Computed values

Formula	System	Functional	Remark	Solution energy, taking up bixbyite Y$_{2}$O$_{3}$ and H$_{2}$O and giving off monoclinic ZrO$_{2}$ [eV per Y]	ΔE$_{vac}$(doped) − ΔE$_{vac}$(undoped) with ΔE$_{vac}$ taken as dopant-side face minus far face [eV]
a free-standing (-111) film of 6 cation layers cut from monoclinic (P21/c) ZrO2	bare, doped with 1 Y for Zr and 1 interstitial H per 44 Å² cell, dopants in the second cation layer	PBEsol on r2SCAN+rVV10 geometries	not checked against measurements	0.033	0.08